Computed values

When MgHfNbAg (P4mm) is calculated with DFT (r2SCAN), the density of states within about 0.2 eV of the Fermi energy is 0.636 states/eV per atom and the mean Fermi speed is 3.890 10⁵ m/s.
When Zn2Ge2As3P (C2) is calculated with DFT (PBEsol), the formation energy is -0.15 eV per atom.
When Ir7Ni (Fm-3m) is calculated with hybrid DFT (HSE06), the density of states within about 0.2 eV of the Fermi energy is 0.501 states/eV per atom, the spin polarization P close to the Fermi level is -23.06 % and the maximum site-projected spin moment is 1.301 Bohr magnetons.
When NiVO4 (Imma) (+2.4% biaxial strain in (001), no Poisson relaxation) is calculated with DFT (r2SCAN), the average nearest-neighbor distance ⟨dNN⟩ is 1.807 angstrom, the minimum distance from Ni to its nearest neighbors is 1.914 angstrom and the d_max from Ni to its first coordination shell is 2.095 angstrom.
We ran DFT (LDA) on YMnFeSi2 (F222) (at a pressure of 3 GPa) and found that its density of states within about 0.4 eV of the Fermi energy is 0.855 states/eV per atom, its spin polarization P close to the Fermi level is -29.90 % and its maximum site-projected spin moment is 1.630 Bohr magnetons.
We ran MACE-MPA-0 (machine-learned potential) on AgCu5 (P-3m1) and found that its elastic stiffness coefficient c44 is 36.89 GPa, its isotropic Poisson ratio (VRH) is 0.343, its longitudinal sound velocity vl (polycrystalline) is 4.462 km/s, its aggregate shear-wave velocity VS is 2.181 km/s and its Debye characteristic temperature from elastic data is 308.5 K.
We ran DFT (PBEsol) on LiSrHfNbO6 (F-43m) (remark: doubtful) and found that its direction-averaged hole mass mh (harmonic mean) is 1.464 mₑ.
When NaBaTeF (P4/nmm) is calculated with DFT (PBEsol) (remark: doubtful), the direction-averaged hole mass mh (harmonic mean) is 0.690 mₑ.
When LuNi6Se8 (Fm-3m) (with the lattice vectors of LuCu6Se8) is calculated with hybrid DFT (HSE06), the calculated Eg is 0.00 eV.
When Co15AgSn4 (P4/mmm) is calculated with PET-OMat-S (machine-learned potential) (remark: without LO-TO splitting), the highest-frequency Γ mode without LO–TO splitting is 243 cm^-1.
We ran DFT (r2SCAN) on TiSn4 (Cmmm) (remark: doubtful: it includes the strain energy of another functional's geometry) and found that its formation energy is -0.13 eV per atom.
When ScCrC2 (P4/nmm) is calculated with DFT (PBEsol), the formation energy is -0.29 eV per atom.
We ran DFT (PBEsol) on Hf2CoIn (P4/mmm) (spin-paired calculation) and found that its a-axis lattice constant is 3.039 angstrom, its c lattice constant is 7.819 angstrom, its ρ is 12.21 g/cm³ and its average nearest-neighbor distance ⟨dNN⟩ is 2.768 angstrom.
When In4GaSb4As (I-4m2) is calculated with DFT (PBEsol), the ρ is 5.642 g/cm³, the average nearest-neighbor distance ⟨dNN⟩ is 2.728 angstrom, the a-axis lattice constant is 4.509 angstrom, the c lattice constant is 31.59 angstrom and the mean distance between the antimony site and the 4 closest atoms is 2.773 angstrom.
We ran vdW-DF2 on NbSn2S6 (P-31m) and found that its formation energy is -0.65 eV per atom.
We ran PBE0-1/3 on Bi3SbTe6 (R-3m) (at a pressure of 4 GPa) and found that its calculated Eg is 1.27 eV.
When Sr2VO3 (C2/m) is calculated with HISS, the magnetization M is 0.00 μB per atom.
We ran evGW0@PBEsol on tin(IV) fluoride (C2/c) and found that its calculated direct gap Eg,dir is 6.838 eV.
We ran DFT (PBEsol) on MgLuPd4In2 (R-3m) (-0.75% uniaxial strain along [0001]) and found that its mean atomic volume is 17.2 Å³/atom.
We ran r2SCAN+D3(BJ) on Sb8Se9 (R-3m) ((0001)-plane biaxial strain: -1%) and found that its a-axis lattice constant is 4.017 angstrom, its c lattice constant is 100.0 angstrom, its ρ is 6.005 g/cm³, its average nearest-neighbor distance ⟨dNN⟩ is 2.827 angstrom, its minimum distance from Se to its nearest neighbors is 2.783 angstrom and its d_max from Se to its first coordination shell is 2.985 angstrom.
When Fe2NiZnP (P4/mmm) is calculated with PBEsol+SOC (remark: not the ground state), the magnetization M is 0.78 μB per atom.
We ran DFT (r2SCAN) on CdAsP (C2) (at a pressure of 2 GPa) and found that its d_max from Cd to its first coordination shell is 2.932 angstrom and its volume strain εV is -3.854 %.
When MoSbF6 (R-3) is calculated with PBEsol+U, the maximum site-projected spin moment is 2.538 Bohr magnetons.
We ran DFT (LDA) on BiCrCl6 (C2) (120-degree spiral spin configuration) and found that its maximum site-projected spin moment is 2.834 Bohr magnetons and its total energy with respect to the solution started from parallel spins is -4.432 meV per Cr atom.